Calculated properties

At the RPBE + defect scattering theory level, an added Ge atom in Co1 Si2 in Fm-3m (having replaced one Co by kick-out, that Co pushed off its site) (remark: not checked against measurements; less reliable, as a host atom has left its site; probably only metastable against splitting into two defects) shows a residual resistivity per atomic percent in the dilute limit of 16.6 μΩ cm per at.%.